First-principles data

r2SCAN+rVV10 predicts that CsZnScTe3 in Cmcm has an electrons per atom (filled shells, Te 5s) of 1.8, a band centre from the valence band top (filled shells, Te 5s) of -10.89 eV, an electrons per atom (filled shells, Te 5p) of 4.9 and a band centre from the valence band top (filled shells, Te 5p) of -2.21 eV.
r2SCAN gives Zn8Au5Rh in I-4, #82 a plasma frequency of 6.12 eV, a rms Fermi velocity of 8.69 ×10⁵ m/s, a resistivity times mean free path of 12.2 ×10⁻¹⁶ Ω m², a lowest plasma frequency of 5.92 eV, a highest plasma frequency of 6.22 eV and a resistivity times mean free path along best axis of 11.8 ×10⁻¹⁶ Ω m².
r2SCAN predicts that Ta2Y4Ge3C3 in C2/c, #15 has a plasma frequency of 2.52 eV, a rms Fermi velocity of 3.67 ×10⁵ m/s, a resistivity times mean free path of 29.7 ×10⁻¹⁶ Ω m², a lowest plasma frequency of 1.33 eV, a highest plasma frequency of 3.15 eV and a resistivity times mean free path along best axis of 19.5 ×10⁻¹⁶ Ω m².
r2SCAN gives Al2Ag3Mg in P4/mmm, #123 a quadrupole coupling size (Al) of 1.50 MHz and a highest NQR line (Al) of 0.449 MHz.
r2SCAN gives ZnZr2 in Cmcm, #63 a states at the Fermi level per eV per atom of its element (Zr 4d) of 0.87 and a states at the Fermi level per eV per atom of its element (Zn 3d) of 0.015.
r2SCAN predicts that RhTi3 in Pm-3n, #223 has a reflectance (450 nm) of 49 %, a reflectance (550 nm) of 64 %, a reflectance (633 nm) of 69 % and a reflectance (650 nm) of 69 %.
HSE06 gives CrAl3Ca4SiBO14 in P1, #1 a sizes of the largest moments within atomic spheres (Cr) of 1.48 μB.
r2SCAN predicts that ZnAuZrMg in F-43m, #216 has an interband ε2 (3 eV) of 9.6 and an interband ε2 (5 eV) of 8.0.